When Cs2La2SnPbF12 [P3] is calculated with DFT-r2SCAN, the energy of mixing from CsLaPbF6 and CsLaSnF6 in the P321 structure is 1.590 meV/atom.